First-principles data

When Cu5Sn (space group Cmmm) is calculated with r²SCAN, the formation enthalpy is 0.05 eV per atom.
We ran r²SCAN on Fe<sub>2</sub>Nb<sub>2</sub>Ta<sub>3</sub> (space group I4/mmm) and found that its ε<sub>2</sub> at 0.5 eV excluding the intraband (Drude) term is 107, its ε<sub>2</sub> at 0.75 eV excluding the intraband (Drude) term is 85, its ε<sub>2</sub> at 1 eV excluding the intraband (Drude) term is 68, its ε<sub>2</sub> at 1.25 eV excluding the intraband (Drude) term is 49, its ε<sub>2</sub> at 1.5 eV excluding the intraband (Drude) term is 34 and its ε<sub>2</sub> at 2 eV excluding the intraband (Drude) term is 30.
When CuMg<sub>4</sub>La (space group Pmma) is calculated with r²SCAN, the V/N is 23.4 Å^3/atom.
When ScLaSe<sub>3</sub> (space group Pnma) is calculated with r2SCAN+rVV10, the conduction-band effective mass is 0.54 m0.
When CsTl2MoCl8 (space group P2/m) is calculated with r2SCAN+U+rVV10, the 5p-projected electron count per Cs site in the occupied bands is 6.0, the occupied Cs 5p band center relative to the valence band maximum is -7.00 eV, the 6s-projected electron count per Tl site in the occupied bands is 1.6, the occupied Tl 6s band center relative to the valence band maximum is -4.15 eV, the 6p-projected electron count per Tl site in the occupied bands is 1.0 and the 4d-projected electron count per Mo site in the occupied bands is 4.5.
We ran r2SCAN+rVV10 on RbSrVS4 (space group P21/m) and found that its hull distance is 0.0 meV per atom, its cohesive energy is 4.45 eV per atom and its volumetric mass density is 3.08 g/cm3.
When PdTe2 (space group C2/m) is calculated with r2SCAN+rVV10, the reflectivity at 450 nm is 58 %, the reflectivity at 550 nm is 64 %, the reflectivity at 633 nm is 66 % and the reflectivity at 650 nm is 65 %.
When Nb<sub>2</sub>MnTe<sub>4</sub> (space group C2/m) is calculated with r²SCAN, the size of the spin moment per manganese atom with spin-orbit interaction included is 4.25 μ_B.
We ran HSE on double perovskite IrYSr<sub>2</sub>O<sub>6</sub> (space group P2<sub>1</sub>/c) and found that its conduction-band effective mass is 1.00 m0.
We ran r²SCAN on ScBaNaF<sub>6</sub> (space group P-31c) and found that its 5p-projected electron count per Ba site in the occupied bands is 5.9, its occupied Ba 5p band center relative to the valence band maximum is -8.10 eV, its 3d-projected electron count per Sc site in the occupied bands is 1.0, its occupied Sc 3d band center relative to the valence band maximum is -1.53 eV, its 2p-projected electron count per F site in the occupied bands is 5.7 and its occupied F 2p band center relative to the valence band maximum is -0.84 eV.
We ran r2SCAN+U on Tl2Cu3(SeO3)4 (space group P-1) and found that its hull distance is 1 meV per atom, its volumetric mass density is 5.66 g/cm3 and its SOC-corrected formation energy is -0.892 eV per atom.
When SnAg<sub>3</sub> (space group Pmm2) is calculated with r²SCAN, the theoretical band gap E<sub>g</sub> is 0.00 eV. As measured, SnAg3 (Pmmn) has a band gap of 0 eV (a metal, no gap).
We ran r²SCAN on Zn<sub>8</sub>NbZr<sub>2</sub>Hf (space group R3m) and found that its 3d-projected electron count per Zn site in the occupied bands is 9.9 and its barycentre of the filled part of the Zn 3d band referenced to the Fermi energy is -7.40 eV.
We ran r²SCAN on VBiEu<sub>2</sub>O<sub>6</sub> (space group Cmc2<sub>1</sub>) and found that its V/N is 15.7 Å^3/atom.
When CsEuMgSe3 (space group Cmcm) is calculated with r2SCAN+rVV10, the 5p-projected electron count per Cs site in the occupied bands is 6.0, the barycentre of the filled part of the Cs 5p band referenced to the Fermi energy is -7.87 eV, the 5d-projected electron count per Eu site in the occupied bands is 1.8, the 4f-projected electron count per Eu site in the occupied bands is 6.5, the barycentre of the filled part of the Eu 4f band referenced to the Fermi energy is -0.85 eV and the 4p-projected electron count per Se site in the occupied bands is 4.9.
When Na<sub>2</sub>Ba<sub>2</sub>B<sub>10</sub>O<sub>19</sub>H<sub>2</sub> (space group C2) is calculated with r²SCAN, the 2p-projected electron count per O site in the occupied bands is 5.0 and the occupied O 2p band center relative to the valence band maximum is -3.32 eV.